{"compound": "an O vacancy with added 2 H near the interface of amorphous Al2O3 on amorphous InGaZn4O7", "system": "1.0 Å into the amorphous InGaZn4O7 from interface 1", "method": "HISS", "remark": "one site in one model; the glass itself may hold the carrier; the passivant doesn't stay bonded at the defect; the same calculation in HSE06 missed its lab check", "defect level (+4/+2) above E_V of a-InGaZn₄O₇ [eV]": 2.78}
{"compound": "4H-SiC", "space_group": "P6₃mc, no. 186", "system": "complex of substitutional nitrogen on the carbon site and the oxygen interstitial (N_C–Oᵢ), 4H polytype, charge 0, spin 1/2, on the quasi-cubic site of C, about Cs symmetry, nucleus: N with 4 Si at 1.81 to 1.95 Å, part of the defect, 1.95 Å from the atom with the most spin", "method": "r²SCAN on HSE06 geometries", "remark": "this charge is never the stable one", "¹⁴N nuclear quadrupole coupling constant [MHz]": -1.63, "N↑ − N↓ in the atom's Voronoi cell [electrons]": 0.060}
{"compound": "Pmmn Cu3Al(100) with one adsorbed F atom per cell", "system": "92 Å² surface cell, with the a axis shorter than b", "method": "LAK + Boltzmann transport", "remark": "the same calculation in r2SCAN missed its lab check on pure metals", "degree of diffuse electron scattering, 1 - p (0 when purely specular)": 0.236, "surface-scattering contribution to the resistivity–thickness product per surface, thick-film limit, averaged over current directions [μΩ cm nm]": 4.16, "surface-scattering contribution to the resistivity–thickness product per surface, thick-film limit, current along [001] [μΩ cm nm]": 4.00, "surface-scattering contribution to the resistivity–thickness product per surface, thick-film limit, current along [010] [μΩ cm nm]": 4.33, "per-defect diffuse scattering cross section [Å²]": 12.1, "ρt (defective) − ρt (clean), scaled to an areal defect density of 1 nm⁻² [μΩ cm nm]": 2.15}
{"compound": "an O vacancy near the interface of amorphous HfO2 on amorphous Al2O3", "system": "1.9 Å into the amorphous HfO2 from interface 1, total charge 0, reaction: the O vacancy + H2 → 2 H on its cations", "method": "r2SCAN", "remark": "one path at one site in one model; only H's modes are counted; not checked against measurements", "ZPE correction to the forward barrier (H) [eV]": -0.028, "forward-barrier shift from zero-point motion with deuterium [eV]": -0.020, "zero-point contribution to the barrier of the back reaction with hydrogen [eV]": -0.022, "ZPVE correction to the reverse reaction barrier with D [eV]": -0.016, "zero-point energy correction to the reaction energy, with hydrogen [eV]": -0.006, "ZPE correction to ΔE_rxn with D in place of H [eV]": -0.004}
{"compound": "bare Si₀.₅Ge₀.₅(001)-2×1 surface, epitaxially strained to silicon (−2.0%)", "system": "reaction GeH4(g) → GeH3* + H* (dissociative adsorption) at the two atoms of one dimer (bare Si and bare Si), 2.36 nm² cell", "method": "RPBE//r²SCAN+rVV10", "remark": "r2SCAN+rVV10 missed its lab check on barriers; one random arrangement of the alloy", "energy barrier measured from the adsorbed state [eV]": 0.36, "transition-state energy relative to the separated reactants [eV]": 0.46, "reverse activation barrier E_a(rev) [eV]": 2.12, "overall energy barrier (largest rise from any state to a later one) [eV]": 0.46}
{"compound": "Hf₀.₅Zr₀.₅O₂ (Pca2₁) doped with Ti at 6.25% of the cation sublattice", "system": "(001) film at +1% biaxial strain, one quasi-random Hf15Zr15Ti2O64 cell, single domain, axis 1 the long one and 3 along the polarization as counted from fluorite", "method": "r²SCAN+rVV10", "remark": "not checked against measurements", "stiffness coefficient C44 [GPa]": 85, "stiffness coefficient C55 [GPa]": 71, "stiffness coefficient C66 [GPa]": 115}
{"compound": "reaction Nb(CH3O)5(g) + 2 SiH2Cl2(g) → NbSi2(s) + 5 HCHO(g) + 5/2 H2(g) + 4 HCl(g)", "method": "optB88-vdW//rev-vdW-DF2", "remark": "this method missed its lab check, putting depositions too far uphill", "reaction energy (electronic) [eV]": 10.97, "Gibbs free energy change at 200 °C for gaseous reactants and products each at 1 bar [eV]": 4.63, "Gibbs free energy change at 300 °C for gaseous reactants and products each at 1 bar [eV]": 3.53, "Gibbs free energy change at 400 °C for gaseous reactants and products each at 1 bar [eV]": 2.43}
{"compound": "free-standing (100) slab of monoclinic (P21/c) Hf₀.₅Zr₀.₅O₂ with 6 cation layers", "system": "Hf and Zr in alternate planes, with 1 × (O replaced by 2 Cl) on each face per 27 Å² cell", "method": "LDA on r²SCAN+rVV10 geometries", "remark": "not checked against measurements", "surface energy (mean of both faces, relative to the crystal and free HCl and H2O at 0 K) [J m-2]": 0.98, "energy with respect to the bulk monoclinic (P21/c) phase and isolated HCl and H₂O molecules at 0 K [meV per cation]": 279.0, "formation energy of the Cl-substituted slab from the clean slab and HCl with loss of H₂O, per O replaced by 2 Cl (negative if favourable) [eV]": -1.610, "unsigned vacuum potential jump ΔV_vac between opposite faces [eV]": 0.00}
{"compound": "the second transition state in the aqueous cleavage of the B-O bond of [B(OH)3-OSiH3]⁻ (a cluster model of borosilicate glass) by water", "system": "3 further explicit waters, in pure water, dissociative path; at this point: B-O forms", "method": "B3LYP-D4/C-PCM", "B(central)–O(leaving) bond length [angstrom]": 3.761, "modulus of the imaginary frequency ω_i [1/cm]": 207, "B-O distance (forming bond) [angstrom]": 1.879, "∠(forming bond, bond to LG) [°]": 38}
{"compound": "amorphous SiO2 with 4.1 OH per nm²", "system": "reaction Mo(CO)6 → Mo(CO)5* + CO at a full inhibitor layer of butyl(dimethylamino)dimethylsilane (bound by SiMe2(nBu)(NMe2) + H* → SiC6H15* + C2H7N; 2.1 per nm²), less one molecule per cell,, 1.45 nm² cell", "method": "r²SCAN+rVV10", "remark": "not checked against measurements; one patch of a glass that a learned potential made; the slab has a lower form", "transition-state energy relative to the separated reactants [eV]": 0.77, "reaction barrier from the adsorbed state [eV]": 1.36, "increase in TS energy caused by the inhibitor, relative to the uninhibited surface, each at its best site [eV]": 0.40, "reaction energy before product desorption, relative to the separated reactants [eV]": 0.39, "ΔE_r for non-interacting reactants going to non-interacting products [eV]": 0.60}
{"compound": "a-InGaZnO (In:Ga:Zn = 1:1:4)", "system": "O atom (neighbours Ga at 1.86 Å (which has 4 O), Zn at 2.07 Å (4 O), Zn at 2.09 Å (4 O), In at 2.19 Å (5 O); 2.15 Å from the defect) at an O vacancy (charge 0; the missing O was bonded to 1 In, 1 Ga and 1 Zn; nearest metals In at 1.9 Å, Zn at 2.0 Å, Ga at 2.0 Å, Zn at 3.2 Å and Zn at 3.3 Å), 1 eV broadening, energy scale calibrated to ZnO's measured peak", "method": "r²SCAN with a full core hole", "remark": "such values missed their lab check; a learned potential made the glass; it may ionize in a larger cell", "O K-edge absorption threshold (taken at a cross-section of 0.25 Mb) [eV]": 531.79, "spectral centroid E_c of the oxygen K-edge absorption in the range 528 to 548 eV [eV]": 538.74, "E_peak (O K-edge XAS, peak 1 of 3) [eV]": 533.6, "O K-edge absorption peak energy (2nd of 3 peaks) [eV]": 538.3, "hν at O K-edge XAS peak 3 of 3 [eV]": 542.3}
{"compound": "HfCl₄ on amorphous HfO₂ with 6.7 OH/nm²", "system": "coverage 0.84 per nm², intact", "method": "r²SCAN+rVV10", "remark": "one small patch, and a learned potential made the glass", "surface deformation energy [eV]": 1.55, "deformation energy of the adsorbate [eV]": 1.54, "adsorbate-surface interaction energy E_int at the adsorbed geometry [eV]": -5.94, "nonlocal vdW term of the adsorption energy [eV]": -0.52, "zero-point vibrational energy difference upon adsorption [eV]": 0.02, "maximum adsorbate vibrational wavenumber (harmonic approximation) [1/cm]": 348}
{"compound": "gas-phase reaction Al(C2H5)2(MeCp) → Al(C2H5)(MeCp)(CH2) + CH3", "method": "CCSD(T)//PBE0-D3(BJ)", "remark": "not checked against measurements", "ΔH_298K of reaction [kJ/mol]": 338.9}
{"compound": "tetragonal PbTiO₃", "system": "carbon interstitial (Cᵢ)", "method": "r²SCAN with HSE06 band edges", "remark": "a lower state may be missing", "highest stable charge q [e]": 4, "lower limit of the stable charge states [e]": -2}
{"compound": "interstitial H in amorphous In-Ga oxide (In:Ga = 2:1)", "system": "charge +1, as a hydroxyl whose O is bonded to Ga at 1.91 Å, Ga at 1.95 Å, with the next O 1.54 Å from H", "method": "r2SCAN", "remark": "a learned potential made the glass; this method's wavenumbers just missed their lab check", "harmonic O-H stretching frequency [1/cm]": 2719, "O–H distance [angstrom]": 1.016, "Q_B(H) [e]": 0.64}
{"compound": "gas-phase ion-pair formation e⁻ + SiCpH3 → SiCpH2⁺ + H⁻ + e⁻", "method": "B2GP-PLYP-D3(BJ)//ωB97X-D3(BJ)", "remark": "not checked against measurements", "thermodynamic threshold (T = 0 K) [eV]": 9.37}
{"compound": "NH₂* + O* -> NH* + OH* on Ru (0001)", "method": "optB88-vdW//rev-vdW-DF2", "remark": "not checked against measurements", "energy change of the surface reaction, each species adsorbed on its own [eV]": 0.08}
{"compound": "second transition state in the aqueous cleavage of the Si-O bond of Si(OSiH3)2(CH3)-OSiH3 (a cluster model of a low-k organosilicate) by H2F3⁻", "system": "3 further explicit waters, etchant at 1 mol/L, associative path; at this point: Si-O breaks and 2 H transfers", "method": "ωB97M-V/SMD//B3LYP-D4", "Wiberg index of the scissile Si–O bond to the leaving group": 0.39, "IAO atomic charge at the Si centre [e]": 1.80, "IAO charge on the leaving O [e]": -0.93}
{"compound": "[VOF₄]²⁻(aq)", "system": "distorted square pyramidal, doublet", "method": "B3LYP-D4/C-PCM with no outer waters", "zero-point energy (ZPE) [kJ/mol]": 27.1, "co-ordination number of the vanadium centre": 5}
{"compound": "SiMe3(NMe2) adsorbed on GaN(0001), with OH on three in four of the top Ga atoms and H2O on the rest", "system": "coverage 0.95 per nm², intact", "method": "r²SCAN+rVV10", "remark": "the slab has an unscreened polarization field; the surface is metastable, as it has a lower form; at best metastable, as a reacted form is lower in r2SCAN+rVV10", "surface deformation energy [eV]": 0.13, "deformation energy of the adsorbate [eV]": 0.03, "adsorbate-surface interaction energy E_int at the adsorbed geometry [eV]": -0.82, "nonlocal vdW term of the adsorption energy [eV]": -0.40}
{"compound": "amorphous In-Ga-O with In:Ga = 3:1", "system": "Ga atom (bonded to 4 O at 1.81 to 1.91 Å) (the higher in coupling of 2 such), defect-free, quenched sample 2", "method": "LAK on r²SCAN geometries", "remark": "such values missed their lab check; a learned potential made the glass", "⁷¹Ga quadrupolar coupling constant C_Q [MHz]": 20.2}
{"compound": "the gas-phase dissociative ionization e⁻ + IrOCl → IrO + Cl⁺ + 2 e⁻", "method": "CCSD(T)//ωB97X-D3(BJ)", "remark": "not checked against measurements; some of this molecule's thresholds have a large triples correction; spin-contaminated; a ground state's spin is unsure", "thermodynamic threshold (T = 0 K) [eV]": 17.22}
{"compound": "yttrium gold silicide YAu₂Si₂", "space_group": "I4/mmm, no. 139", "method": "TASK", "remark": "not checked against measurements", "a-axis ρ₀λ figure of merit in the constant-mean-free-path approximation [×10⁻¹⁶ Ω m²]": 18.7, "c-axis ρ₀λ figure of merit in the constant-mean-free-path approximation [×10⁻¹⁶ Ω m²]": 16.4, "(ρ₀λ)_avg, average over transport directions, constant mean free path [×10⁻¹⁶ Ω m²]": 17.9}
{"compound": "TiAlN2", "space_group": "I41/amd", "system": "Au migration by the vacancy mechanism, an ordered alloy, on N's site, paired with a vacancy of N", "method": "optB86b-vdW on r²SCAN geometries", "remark": "not checked against measurements; activation energies built on it missed their lab check", "migration energy in the (001) plane [eV]": 3.50, "upper-bound activation energy for migration in three dimensions [eV]": 3.87, "peak energy of the highest impurity–vacancy exchange step, measured from the most strongly bound impurity–vacancy pair [eV]": 1.99}
{"compound": "Cl abstraction from Cp2ScCl* by AlCl₃* yielding Cp2Sc* and AlCl₄* on the Al/Sc termination of Al₃Sc(111)", "method": "optB88-vdW//rev-vdW-DF2", "remark": "the same calculation in rev-vdW-DF2 missed its lab check; further bonds break past the saddle; the top lies below the separated reactants or products", "activation barrier with respect to the separately adsorbed reactants [eV]": 0.46}
{"compound": "polar orthorhombic Hf₀.₅Zr₀.₅O₂ (space group Pca2_1) with 12.5% of the cations replaced by La and 12.5% by Ta", "system": "stress-free, one quasi-random Hf12Zr12La4Ta4O64 cell", "method": "LDA", "remark": "not checked against measurements; the polar phase is strongly distorted", "cell length a [angstrom]": 5.236, "unit-cell dimension along the b axis [angstrom]": 5.062, "unit-cell parameter c [angstrom]": 5.094}
{"compound": "loss of one H atom from adsorbed SiH₂I₂ to the Co/Si-terminated CoSi₂(110) surface, leaving SiHI₂* and H*", "method": "optB88-vdW//rev-vdW-DF2", "remark": "the same calculation in rev-vdW-DF2 missed its lab check; it probably has a faster way to split; no saddle was found on the path", "top of the proposed energy profile, referenced to the adsorbed reactant [eV]": 0.17, "top of the proposed energy profile, with the gas-phase reactant as the zero of energy [eV]": -0.86}
{"compound": "interstitial O in amorphous Ga2O3", "system": "at a site where it rests at charge 0 as a peroxide ion, with O bonded to Ga at 1.86 Å, Ga at 2.16 Å, and O bonded to Ga at 1.90 Å, Ga at 2.16 Å", "method": "HSE06", "remark": "a learned potential made the glass; not checked against measurements, and a related check on crystals missed; the RPA puts such levels lower in energy; one site in one model", "(0/−2) thermodynamic transition level below the conduction band edge [eV]": 1.26}
{"compound": "amorphous InGaZnO₄ quenched at 3 K/ps", "system": "Ga atom (with a share of the trapped electrons; neighbours O at 1.90, 1.94 and 1.97 Å; nearest metal In at 2.71 Å; 1.58 Å from the defect) at an O vacancy holding one H (charge -1; as H on metal; the missing O was bonded to 1 In and 2 Ga; nearest metals Ga at 1.6 Å, In at 1.6 Å, Ga at 2.2 Å, In at 3.1 Å and Ga at 3.6 Å)", "method": "HSE06 on r²SCAN geometries", "remark": "such values missed their lab check; a learned potential made the glass; metals trap two of the electrons, and in HSE06 such forms are almost never as stable as charge +1", "⁷¹Ga quadrupolar coupling constant C_Q [MHz]": -23.0, "asymmetry parameter of the nuclear quadrupole interaction": 0.07}
{"compound": "layered hexagonal (held flat) Al0.67Sc0.33N with La on 4.17% of the cation sites", "system": "stress-free, one quasi-random Al30Sc16La2N48 cell", "method": "r²SCAN+rVV10", "Q_Bader(Al), mean [e]": 2.50, "Q_Bader(Sc), mean [e]": 1.88, "Q_Bader(La), mean [e]": 1.76, "Q_Bader(N), mean [e]": -2.26}
{"compound": "ZrO₂ (Pca2₁) doped with Ce at 6.25% of the cation sublattice", "system": "(111) film at +2% biaxial strain, one quasi-random Zr30Ce2O64 cell", "method": "LDA", "remark": "not checked against measurements", "cell length a [angstrom]": 5.271, "unit-cell dimension along the b axis [angstrom]": 5.088, "unit-cell parameter c [angstrom]": 5.092}
{"compound": "L12 Zr₃Al", "method": "RPBE//rev-vdW-DF2", "ΔE_f [eV atom⁻¹]": -0.29}